First-principles data

At the DFT (r2SCAN) level, an interstitial Li atom in fluorinated silicate glass (SiOF) containing 7% F (total cell charge +1, mean over cells of the lowest-energy site) (remark: this method missed its lab check; the glass is a bond-switching model) shows a dNN of Li of 1.94 Å.

At the DFT (r2SCAN) level, an extra Li atom in hydrogenated amorphous carbon (a-C:H) with 36% H (charge +1, mean over cells' lowest sites) (remark: this method missed its lab check; the glass is a bond-switching model) shows a dNN of Li of 2.12 Å.

At the DFT (r2SCAN) level, an interstitial Li in OSG (SiCOH) (a quarter of bridging linkages CH2) (total cell charge +1, mean over cells of the lowest-energy site) (remark: this method missed its lab check; the glass is a bond-switching model) shows a dNN of Li of 1.94 Å.

At the DFT (r2SCAN) level, an Li atom dissolved interstitially in amorphous Sc2O3 (total cell charge +1, mean over cells of the lowest-energy site) (remark: this method missed its lab check; a learned potential made the glass) shows a dNN of Li of 1.83 Å.

According to DFT (r2SCAN), Li_i at the In core of the Lomer edge dislocation in cubic InP [F-43m] (Burgers vector 1/2⟨110⟩, line along ⟨110⟩, glide plane (001), core structure: 5/7 ring, one defect per 16.7 Å of line) (remark: the crystal between the cell's cores is strongly sheared) has a nearest-neighbour distance of Li in the bulk, charge state +1 of 2.54 Å and a Löwdin atomic charge on Li in the bulk (q = +1) of 0.75 e.

According to DFT (r2SCAN), Li_i at the mixed-type threading dislocation (b = a+c) in hexagonal GaN [P6_3mc] (b = (1/3)⟨11-23⟩, u = [0001], gliding on (1-100), lowest-energy core of those found, linear defect density 1/(10.4 Å)) has a shortest interatomic distance to Li at the core in charge state +1 of 1.86 Å, a Löwdin atomic charge of Li at the dislocation core (defect charge state +1) of 0.80 e, a distance r from the core center, most stable site, charge state +1 of 2.5 Å and an excess Voronoi volume of its most stable site in the clean dislocation core, for charge state +1 of 11.0 %.